Computed values

## LiAg2SI (Fmm2, orthorhombic)
r²SCAN+rVV10 results
volume: 22.7 Å³/atom

## BiMnVO5 (P-1, triclinic)
DFT (PBEsol) results
formation energy per atom: -1.84 eV atom⁻¹

## La2Al2Si (Cmcm, orthorhombic)
r2SCAN meta-GGA results
modulus of rigidity (G): 47 GPa
modulus of elasticity in tension: 114 GPa

## Mn2Ni2Zn (Imm2, orthorhombic)
r2SCAN meta-GGA results
total magnetic moment per atom: 1.83 μB per atom

## Mn2As2O7 (C2/m)
r²SCAN+U+rVV10 results
formation energy per atom: -1.74 eV atom⁻¹

## La2BNI2 (Cm, monoclinic)
r²SCAN+rVV10 results
formation energy per atom: -1.39 eV atom⁻¹

## Cs2CdPdCl6 (Fm-3m, cubic)
r2SCAN meta-GGA results
largest atomic magnetic moment: 1.15 Bohr magnetons
saturation magnetisation μ_0M_s: 0.00 T
energy advantage of parallel spin alignment over the best alternative arrangement: -109.6 meV per magnetic atom

## wolframite-type MnMoO4 (P2/c)
HSE06 hybrid DFT results
total magnetic moment per atom: 0.00 μB per atom